- amorphous SiO2 with 4.1 F per nm², ligand transfer F* + Hacac → acac* + HF, which hands acac to a top Si atom (originally bonded to 3 O and 1 F), 1.45 nm² cell: transition-state theory on RPBE//r2SCAN+rVV10 (remark: r2SCAN+rVV10 missed its lab check on barriers; a higher saddle may lie on the way; one patch of a glass that a learned potential made) log10 of the rate of passing over the activation barrier in s⁻¹ per available site, gas reactant at 1 Torr, 150 °C -17.5, log10 of the rate of passing over the activation barrier in s⁻¹ per available site, gas reactant at 1 Torr, 250 °C -14.3, log10 of the rate of passing over the activation barrier in s⁻¹ per available site, gas reactant at 1 Torr, 350 °C -12.0
- H-terminated Si(001)-(2×1), reaction SnH4(g) + H* → SnH3* + H2(g) (exchange with a surface group; the two bonds swap partners) at a surface Ge atom next to Si, lateral cell area of 2.36 nm²: transition-state theory on ωB97M-V//r2SCAN+rVV10 (remark: not checked against measurements) log10 of the gas-surface reaction rate in s⁻¹ per free site at a reactant gas pressure of 1 Torr and 400 °C -11.8, log10 of the gas-surface reaction rate in s⁻¹ per free site at a reactant gas pressure of 1 Torr and 600 °C -8.3, log10 of the gas-surface reaction rate in s⁻¹ per free site at a reactant gas pressure of 1 Torr and 800 °C -6.1, log10 of the gas-surface reaction rate in s⁻¹ per free site at a reactant gas pressure of 1 Torr and 1000 °C -4.5, log10(k/s⁻¹) from the adsorbed state at 400 °C -4.2, log10(k/s⁻¹) from the adsorbed state at 600 °C -0.4
- Cl-terminated Si(001)-(2×1), reaction H(g) + Cl* → HCl(g) (abstraction by a radical) at a surface Si atom, lateral cell area of 2.36 nm²: transition-state theory on r2SCAN+rVV10 (remark: this method missed its lab check on barriers) log10 of the gas-surface reaction rate in s⁻¹ per free site at a reactant gas pressure of 1 Torr and 400 °C 4.5, log10 of the gas-surface reaction rate in s⁻¹ per free site at a reactant gas pressure of 1 Torr and 600 °C 4.9, log10 of the gas-surface reaction rate in s⁻¹ per free site at a reactant gas pressure of 1 Torr and 800 °C 5.1, log10 of the gas-surface reaction rate in s⁻¹ per free site at a reactant gas pressure of 1 Torr and 1000 °C 5.3
- clean silicon (001) surface with a 2×1 reconstruction, reaction PH3(g) → PH2* + H* (dissociative adsorption; PH2 goes to the Si atom and H to the Sn atom) at the two atoms of one dimer (bare Si and bare Sn), lateral cell area of 2.36 nm²: transition-state theory on rev-vdW-DF2//r2SCAN+rVV10 (remark: r2SCAN+rVV10 missed its lab check on barriers) log10 of the gas-surface reaction rate in s⁻¹ per free site at a reactant gas pressure of 1 Torr and 400 °C 2.8, log10 of the gas-surface reaction rate in s⁻¹ per free site at a reactant gas pressure of 1 Torr and 600 °C 2.7, log10 of the gas-surface reaction rate in s⁻¹ per free site at a reactant gas pressure of 1 Torr and 800 °C 2.7, log10 of the gas-surface reaction rate in s⁻¹ per free site at a reactant gas pressure of 1 Torr and 1000 °C 2.7, log10(k/s⁻¹) from the adsorbed state at 400 °C 4.8, log10(k/s⁻¹) from the adsorbed state at 600 °C 6.6
- hydroxylated (-111) surface of monoclinic HfO2, bearing 2.3 terminal and 2.3 bridging OH groups per square nanometre, reaction O-Hf(NEtMe)3* + H2O → O-Hf(NEtMe)2(OH)* + HNEtMe (co-reactant's ligand exchange; following O-H* + Hf(NEtMe)4 → O-Hf(NEtMe)3* + HNEtMe; the grafted Hf is bonded to two O of the surface), lateral cell area of 1.31 nm²: transition-state theory on RPBE//r2SCAN+rVV10 (remark: r2SCAN+rVV10 missed its lab check on barriers; a higher saddle may lie on the way; the barrier may be largely the molecule's release from another site) log10 of the gas-surface reaction rate in s⁻¹ per free site at a reactant gas pressure of 1 Torr and 300 °C -3.8, log10 of the gas-surface reaction rate in s⁻¹ per free site at a reactant gas pressure of 1 Torr and 400 °C -3.0, log10(k/s⁻¹) from the adsorbed state at 100 °C -1.3, log10(k/s⁻¹) from the adsorbed state at 200 °C 1.7, log10(k/s⁻¹) from the adsorbed state at 300 °C 3.6, log10(k/s⁻¹) from the adsorbed state at 400 °C 5.0
- H-passivated GaN(0001), except at the reaction site, reaction NH3(g) + CH3* → NH2* + CH4(g) (exchange with a surface group; the molecule's H atom bonds to the surface group's C atom, and the rest of the molecule stays on the surface) at a surface Ga atom, 0.75 ML H coverage, H on an adjacent Ga, 1.05 nm² surface cell: transition-state theory on r2SCAN+rVV10 (remark: not checked against measurements) log10 of the gas-surface reaction rate in s⁻¹ per free site at a reactant gas pressure of 1 Torr and 700 °C 4.2, log10 of the gas-surface reaction rate in s⁻¹ per free site at a reactant gas pressure of 1 Torr and 900 °C 3.9, log10 of the gas-surface reaction rate in s⁻¹ per free site at a reactant gas pressure of 1 Torr and 1100 °C 3.7, log10(k/s⁻¹) from the adsorbed state at 700 °C 5.9, log10(k/s⁻¹) from the adsorbed state at 900 °C 7.2, log10(k/s⁻¹) from the adsorbed state at 1100 °C 8.0
- β-Si3N4(0001) with 6.0 NH2 and 6.0 NH per nm², etch step (*N)Si(OH)3 + H2O(g) → *NH + Si(OH)4(g) (H2O breaking the last Si-N back bond; once the site has reacted with 2 H2O), 1.50 nm² cell: transition-state theory on r2SCAN+rVV10 (remark: this method missed its lab check on barriers) log10 of the rate of passing over the activation barrier in s⁻¹ per available site, gas reactant at 1 Torr, 25 °C -16.9, log10 of the rate of passing over the activation barrier in s⁻¹ per available site, gas reactant at 1 Torr, 250 °C -8.9, log10 of the rate of passing over the activation barrier in s⁻¹ per available site, gas reactant at 1 Torr, 600 °C -4.5, log10(k/s⁻¹) from the adsorbed state at 25 °C -15.3, log10(k/s⁻¹) from the adsorbed state at 250 °C -3.5, log10(k/s⁻¹) from the adsorbed state at 600 °C 2.8
- monolayer MoS2, with one top S in 16 missing, etch step HCl(g) → Cl (on 1 Mo) + H (on 2 Mo) (HCl splitting its H-Cl bond, starting over Mo and S), 1.40 nm² cell: transition-state theory on HSE06-D3(BJ)//r2SCAN+rVV10 (remark: not checked against measurements) log10 of the rate of passing over the activation barrier in s⁻¹ per available site, gas reactant at 1 Torr, 25 °C -3.4, log10 of the rate of passing over the activation barrier in s⁻¹ per available site, gas reactant at 1 Torr, 250 °C -0.7, log10 of the rate of passing over the activation barrier in s⁻¹ per available site, gas reactant at 1 Torr, 600 °C 0.9, log10(k/s⁻¹) from the adsorbed state at 25 °C 0.3, log10(k/s⁻¹) from the adsorbed state at 250 °C 5.2, log10(k/s⁻¹) from the adsorbed state at 600 °C 7.8